Calculations on AsPdSc [F-43m, no. 216] with PET-OMAD-S (machine-learned potential) yield a shear modulus (Hill average) of 39.74 GPa, a Young's modulus (Hill average) of 107.1 GPa, an elastic constant C11 of 147.4 GPa, an elastic constant C12 of 102.0 GPa, an elastic constant C44 of 57.79 GPa and a Poisson's ratio (Hill average) of 0.348.
Calculations on BaCa2P2 [P-3m1, no. 164] with PET-OMAD-S (machine-learned potential) yield a shear modulus (Hill average) of 22.81 GPa, a Young's modulus (Hill average) of 57.49 GPa, an elastic constant C11 of 70.22 GPa, an elastic constant C12 of 30.25 GPa, an elastic constant C13 of 26.81 GPa and an elastic constant C33 of 54.54 GPa.
With GFN1-xTB (tight binding), we obtain for Be4CdTe5 [I-4m2, no. 119] a shear modulus (Hill average) of 40.73 GPa, a Young's modulus (Hill average) of 103.6 GPa, an elastic constant C11 of 144.2 GPa, an elastic constant C12 of 27.43 GPa, an elastic constant C13 of 54.57 GPa and an elastic constant C33 of 118.5 GPa.
With PBEsol, we obtain for AsGaInP [P2221, no. 17] a shear modulus (Hill average) of 36.45 GPa, a Young's modulus (Hill average) of 92.71 GPa, a Poisson's ratio (Hill average) of 0.272, a Vickers hardness (empirical estimate) of 5.505 GPa and a longitudinal speed of sound in a polycrystal of 4.806 km/s.
Calculations on Ir3LaZn2 [P6/mmm, no. 191] with SevenNet-0 (machine-learned potential) yield a shear modulus (Hill average) of 35.75 GPa, a Young's modulus (Hill average) of 99.32 GPa, an elastic constant C11 of 174.3 GPa, an elastic constant C12 of 115.2 GPa, an elastic constant C13 of 125.9 GPa and an elastic constant C33 of 314.0 GPa.
Calculations on Mo3Nb4Ti [P4/mmm, no. 123] with PET-MAD-S 1.6 (machine-learned potential) yield a shear modulus (Hill average) of 50.54 GPa, a Young's modulus (Hill average) of 134.9 GPa, an elastic constant C11 of 240.8 GPa, an elastic constant C12 of 83.95 GPa, an elastic constant C13 of 94.59 GPa and an elastic constant C33 of 199.8 GPa.
With SevenNet-l3i5 (machine-learned potential), we obtain for TiNbMoCu [F-43m] a shear modulus (Hill average) of 18.17 GPa, a Young's modulus (Hill average) of 52.50 GPa, an elastic constant C11 of 161.4 GPa, an elastic constant C12 of 157.3 GPa, an elastic constant C44 of 51.17 GPa and a Poisson's ratio (Hill average) of 0.445.
Calculations on CdLi2SSeSnTe2 [Cm, no. 8] with PET-MAD-S 1.6 (machine-learned potential) yield a shear modulus (Hill average) of 14.05 GPa, a Young's modulus (Hill average) of 36.63 GPa, a Poisson's ratio (Hill average) of 0.304, a longitudinal speed of sound in a polycrystal of 3.339 km/s, a transverse speed of sound in a polycrystal of 1.772 km/s and an elastic Debye temperature of 193.3 K.
Calculations on BiCs2Li4Sb [Pmm2, no. 25] with PBEsol+D3(BJ)+SOC yield a shear modulus (Hill average) of 11.06 GPa, a Young's modulus (Hill average) of 27.76 GPa, a Poisson's ratio (Hill average) of 0.255, a longitudinal speed of sound in a polycrystal of 2.751 km/s and a transverse speed of sound in a polycrystal of 1.579 km/s.
Calculations on CsRb3H4Se4 [P1] with MACE-MPA-0 (machine-learned potential) (remark: doubtful: it relaxed to a cell whose proportions differ from the given one's by over 8%) yield a shear modulus (Hill average) of 5.27 GPa, a Young's modulus (Hill average) of 13.98 GPa, a highest zone-centre vibration of the computed cell of 2286 cm⁻¹, an energy of mixing from CsHSe and RbHSe in the P-1 structure of 3.112 meV/atom, a Poisson's ratio (Hill average) of 0.327 and a longitudinal speed of sound in a polycrystal of 2.523 km/s.
With PBEsol, we obtain for Al3GaO8Zn2 [R-3m, no. 166] a shear modulus (Hill average) of 97.72 GPa, a Young's modulus (Hill average) of 251.7 GPa, an elastic constant C11 of 346.2 GPa, an elastic constant C12 of 126.4 GPa and an elastic constant C13 of 112.2 GPa.
With SevenNet-l3i5 (machine-learned potential), we obtain for TiNbTaC3 [Imm2] a shear modulus (Hill average) of 178.9 GPa, a Young's modulus (Hill average) of 447.4 GPa, a Poisson's ratio (Hill average) of 0.251, a longitudinal speed of sound in a polycrystal of 7.716 km/s, a transverse speed of sound in a polycrystal of 4.452 km/s and an elastic Debye temperature of 662.3 K.
Calculations on Al3AsIn4Sb6 [R3m, no. 160] with PET-OMAD-S (machine-learned potential) yield a shear modulus (Hill average) of 22.30 GPa, a Young's modulus (Hill average) of 57.69 GPa, an elastic constant C11 of 78.74 GPa, an elastic constant C12 of 30.05 GPa, an elastic constant C13 of 28.57 GPa and an elastic constant C33 of 87.51 GPa.
Calculations on CuSn4 [Ccce, no. 68] with PET-MAD-S 1.6 (machine-learned potential) (remark: doubtful) yield a shear modulus (Hill average) of 17.96 GPa, a Young's modulus (Hill average) of 48.81 GPa, a highest zone-centre vibration of the computed cell of 177.8 cm⁻¹, a Poisson's ratio (Hill average) of 0.359, a longitudinal speed of sound in a polycrystal of 3.372 km/s and a transverse speed of sound in a polycrystal of 1.583 km/s.
Calculations on Co3CuNi2Pt6 [C2/m, no. 12] with EAM (force field) yield a shear modulus (Hill average) of 60.96 GPa, a Young's modulus (Hill average) of 167.3 GPa, a highest zone-centre vibration of the computed cell of 251.6 cm⁻¹, an energy of mixing from CoPt2Cu and CoPt2Ni in the R-3m structure of 1.063 meV/atom, a Poisson's ratio (Hill average) of 0.372 and a longitudinal speed of sound in a polycrystal of 4.260 km/s.
Calculations on Ag4TeSe [P21] with PET-OMAD-S+D3(BJ) (machine-learned potential) (remark: doubtful: it relaxed to a cell whose proportions differ from the given one's by over 8%) yield a shear modulus (Hill average) of 18.44 GPa, a Young's modulus (Hill average) of 51.29 GPa, a highest zone-centre vibration of the computed cell of 206.4 cm⁻¹, an energy of mixing from Ag2Te and Ag2Se in the P212121 structure of -0.454 meV/atom, a Poisson's ratio (Hill average) of 0.391 and a longitudinal speed of sound in a polycrystal of 3.346 km/s.